DFT (LDA) predicts that tetragonal Mg1 Mn1 Te2 (space group P-4m2) (remark: not the ground state) has a volume of 31 Å³ per atom. MACE-MPA-0 (machine-learned potential) predicts that tetragonal Ag4 Ba1 Sb2 (space group P42/mnm) has a volume of 25 Å³ per atom. Stillinger-Weber (force field) predicts that orthorhombic Cd4 S4 Se1 Zn1 (space group Imm2) has a volume of 24 Å³ per atom. DFT (r2SCAN) predicts that orthorhombic Co3 Cr2 Ir3 (space group Fmmm) (remark: doubtful) has a volume of 13 Å³ per atom.